Crystal; Space group; Case; Functional; Remark; Result
tetragonal Ga2AlP2Sb; I-4m2; (100)-oriented surface, 4.1 Å thick film; PBE; -; ionisation energy 4.71 eV
trigonal PdNiBi2; P-3m1; (11-20)-oriented surface, 6.4 Å thick film; PBE; -; electron work function 4.38 eV
hexagonal Ga3NO3; P63/m; (0001)-oriented surface, 4.7 Å thick film; PBEsol; -; surface energy 1.24 J/m2
tetragonal MoH; P42/mmc; -; PBEsol; -; electronic DOS in a window of about ±0.4 eV centered on the Fermi energy 0.550 states/eV per atom
Ta5NbN6; Pm; neutral C interstitial, 24-atom cell, from the pure elements; r2SCAN; -; E_f 3.00 eV
SiO2; P1; neutral Si vacancy (site 3 of 4), 24-atom cell; PBEsol; -; "average outward relaxation of the first-neighbor shell around the defect -0.093 angstrom; largest atomic shift in the host crystal 0.795 angstrom"
tetragonal TiNbRu2; P4/mmm; (110)-oriented surface, 4.4 Å thick film; PBE; -; "nearest-neighbor distance averaged over all atoms 2.570 angstrom; slab thickness between the outermost nuclei 2.230 angstrom; shortest interatomic distance d_min 2.562 angstrom"
cubic YIn3N4; Pm-3m; Si_N (next to 4 In and 2 Y), 1-in-16 replacement; r2SCAN; doubtful: it includes the strain energy of another functional's geometry; substitutional energy 4.96 eV